DFT results

Li2Mn6HgO12 [P-3]
functional: r²SCAN
calculated lowest unoccupied minus highest occupied band energy on the Brillouin-zone sampling grid (can exceed the band gap, 0 if smaller than 0.1 eV): 0.00 eV

DyAgCrO4 [P4/nmm]
functional: r²SCAN
remark: 4f levels left out
calculated lowest unoccupied minus highest occupied band energy on the Brillouin-zone sampling grid (can exceed the band gap, 0 if smaller than 0.1 eV): 0.00 eV

EuB2C [Pbam]
functional: PBE+U
calculated lowest unoccupied minus highest occupied band energy on the Brillouin-zone sampling grid (can exceed the band gap, 0 if smaller than 0.1 eV): 0.00 eV

Rb2VWO6 [P4/mmm]
functional: PBE+U
calculated lowest unoccupied minus highest occupied band energy on the Brillouin-zone sampling grid (can exceed the band gap, 0 if smaller than 0.1 eV): 0.00 eV

inverse trirutile Cr2WO6
functional: r²SCAN
calculated lowest unoccupied minus highest occupied band energy on the Brillouin-zone sampling grid (can exceed the band gap, 0 if smaller than 0.1 eV): 0.72 eV

La4CuFeO8 [Cmmm]
functional: r²SCAN
calculated lowest unoccupied minus highest occupied band energy on the Brillouin-zone sampling grid (can exceed the band gap, 0 if smaller than 0.1 eV): 0.00 eV

Cs4K2Ni2O5 [C2/m]
functional: r²SCAN
calculated lowest unoccupied minus highest occupied band energy on the Brillouin-zone sampling grid (can exceed the band gap, 0 if smaller than 0.1 eV): 1.09 eV

LuFeO3 [Cc]
functional: r²SCAN
calculated lowest unoccupied minus highest occupied band energy on the Brillouin-zone sampling grid (can exceed the band gap, 0 if smaller than 0.1 eV): 0.79 eV

AuBiCr2O6 [R3]
functional: PBE+U
calculated lowest unoccupied minus highest occupied band energy on the Brillouin-zone sampling grid (can exceed the band gap, 0 if smaller than 0.1 eV): 0.29 eV

CaCoCr3O8 [R-3m]
functional: PBE+U
calculated lowest unoccupied minus highest occupied band energy on the Brillouin-zone sampling grid (can exceed the band gap, 0 if smaller than 0.1 eV): 0.00 eV

Ni6WO12 [R-3]
functional: r²SCAN
calculated lowest unoccupied minus highest occupied band energy on the Brillouin-zone sampling grid (can exceed the band gap, 0 if smaller than 0.1 eV): 0.00 eV

Dy5Co2B6 [R-3m]
functional: GGA-PBE
remark: 4f levels left out
calculated lowest unoccupied minus highest occupied band energy on the Brillouin-zone sampling grid (can exceed the band gap, 0 if smaller than 0.1 eV): 0.00 eV

Nd2Ni3Si2 [P21/c]
functional: GGA-PBE
remark: 4f levels left out
calculated lowest unoccupied minus highest occupied band energy on the Brillouin-zone sampling grid (can exceed the band gap, 0 if smaller than 0.1 eV): 0.00 eV

Au2CoSiO4 [Pc]
functional: PBE+U
calculated lowest unoccupied minus highest occupied band energy on the Brillouin-zone sampling grid (can exceed the band gap, 0 if smaller than 0.1 eV): 1.77 eV

Mn3NiAs8 [P2/m]
functional: GGA-PBE
calculated lowest unoccupied minus highest occupied band energy on the Brillouin-zone sampling grid (can exceed the band gap, 0 if smaller than 0.1 eV): 0.00 eV

CaCdCr4O8 [Pmmn]
functional: PBE+U
calculated lowest unoccupied minus highest occupied band energy on the Brillouin-zone sampling grid (can exceed the band gap, 0 if smaller than 0.1 eV): 2.82 eV

SrNiCO4 [Ccc2]
functional: r²SCAN
calculated lowest unoccupied minus highest occupied band energy on the Brillouin-zone sampling grid (can exceed the band gap, 0 if smaller than 0.1 eV): 1.64 eV

ScZn3CrO6 [R3m]
functional: r²SCAN
calculated lowest unoccupied minus highest occupied band energy on the Brillouin-zone sampling grid (can exceed the band gap, 0 if smaller than 0.1 eV): 0.00 eV

CsMnCoF5 [Imma]
functional: r²SCAN
calculated lowest unoccupied minus highest occupied band energy on the Brillouin-zone sampling grid (can exceed the band gap, 0 if smaller than 0.1 eV): 0.79 eV

FeCoNb2O8 [Cm]
functional: PBE+U
calculated lowest unoccupied minus highest occupied band energy on the Brillouin-zone sampling grid (can exceed the band gap, 0 if smaller than 0.1 eV): 1.10 eV

RbNa2Ni3F9 [P63/mmc]
functional: r²SCAN
calculated lowest unoccupied minus highest occupied band energy on the Brillouin-zone sampling grid (can exceed the band gap, 0 if smaller than 0.1 eV): 3.12 eV

Hf9Mn8Ni3 [I4/m]
functional: GGA-PBE
calculated lowest unoccupied minus highest occupied band energy on the Brillouin-zone sampling grid (can exceed the band gap, 0 if smaller than 0.1 eV): 0.00 eV

Sr2MnP2O8 [C2/m]
functional: PBE+U
calculated lowest unoccupied minus highest occupied band energy on the Brillouin-zone sampling grid (can exceed the band gap, 0 if smaller than 0.1 eV): 3.08 eV

Rb2FeAs2O7 [Cc]
functional: PBE+U
calculated lowest unoccupied minus highest occupied band energy on the Brillouin-zone sampling grid (can exceed the band gap, 0 if smaller than 0.1 eV): 2.50 eV

KFeP3O9 [R3]
functional: PBE+U
calculated lowest unoccupied minus highest occupied band energy on the Brillouin-zone sampling grid (can exceed the band gap, 0 if smaller than 0.1 eV): 3.72 eV

Co2Pd3As [C2/m]
functional: GGA-PBE
calculated lowest unoccupied minus highest occupied band energy on the Brillouin-zone sampling grid (can exceed the band gap, 0 if smaller than 0.1 eV): 0.00 eV

Fe2TiO4 [I41/amd]
functional: PBE+U
calculated lowest unoccupied minus highest occupied band energy on the Brillouin-zone sampling grid (can exceed the band gap, 0 if smaller than 0.1 eV): 2.81 eV

NaNiZrF7 [Cmcm]
functional: r²SCAN
calculated lowest unoccupied minus highest occupied band energy on the Brillouin-zone sampling grid (can exceed the band gap, 0 if smaller than 0.1 eV): 2.92 eV

HgCoAs2O7 [C2/c]
functional: PBE+U
calculated lowest unoccupied minus highest occupied band energy on the Brillouin-zone sampling grid (can exceed the band gap, 0 if smaller than 0.1 eV): 1.47 eV

Li3AgMn2O6 [C2/m]
functional: r²SCAN
calculated lowest unoccupied minus highest occupied band energy on the Brillouin-zone sampling grid (can exceed the band gap, 0 if smaller than 0.1 eV): 1.20 eV

Ag2TiCrO4 [Imma]
functional: PBE+U
calculated lowest unoccupied minus highest occupied band energy on the Brillouin-zone sampling grid (can exceed the band gap, 0 if smaller than 0.1 eV): 0.00 eV

Ba2LaMn4O8 [Cmmm]
functional: r²SCAN
calculated lowest unoccupied minus highest occupied band energy on the Brillouin-zone sampling grid (can exceed the band gap, 0 if smaller than 0.1 eV): 0.00 eV